Computed values

* Cu_Ni substitutional defect in the first atomic layer of the Ni-terminated δ-Ni2Si(100) surface, indexed with b < a < c: RPBE on rescaled rev-vdW-DF2 geometries (remark: the same calculation in rev-vdW-DF2 missed its lab check on pure metals) segregation energy ΔE_seg referenced to a like site 4.4 Å beneath the surface (negative values favour this site) -0.55 eV
* clean a-HfO2 slab, reaction Hf(NMe2)4 → Hf(NMe2)3* + NMe2* (dissociative adsorption), computational cell spanning 1.19 nm^2: RPBE//r²SCAN+rVV10 (remark: r2SCAN+rVV10 missed its lab check on barriers; a higher saddle may lie on the way; one patch of a glass that a learned potential made; the saddle covers only a later part of the step; the saddle may be that of another motion) activation barrier (from the start of the path) 0.57 eV, TS energy relative to isolated reactants -0.22 eV, E_a,rev 0.04 eV
* hydroxyl-covered wurtzite-type ZnO(0001) bearing 5.6 bridge-bonded OH groups per square nanometer, surface O atom (bonded to 2 Zn, and to Ga of the adsorbate; 0.2 Å above the adsorbate-free surface's top heavy atom) beside the adsorbed product of the step O-GaEt2* + H2O → O-GaEt(OH)* + C2H6 (earlier: GaEt3 binds at O-H and loses Et as C2H6), surface coverage 0.92 nm⁻²: r²SCAN on r²SCAN+rVV10 geometries (remark: the slab has an unscreened polarization field; the product may have lower forms) Bader atomic charge q(O) in the electronic ground state -1.28 e, Bader charge on O in the core-hole state, including the charge of the hole -0.79 e
* clean Cu(111), reaction Hf(NMe2)4 → C8H23HfN4* + H* (by C-H scission; Hf(NMe2)4 = tetrakis(dimethylamido)hafnium) at a full inhibitor layer of butanethiol (bound by BuSH → C4H9S* + ½ H2; 6.1 per nm²), less one molecule per cell,, 1.48 nm² periodic slab model: rev-vdW-DF2//r²SCAN+rVV10 (remark: not checked against measurements; a higher saddle may lie on the way) E_TS relative to the separated reactants 2.43 eV, activation barrier relative to the adsorbed state 3.02 eV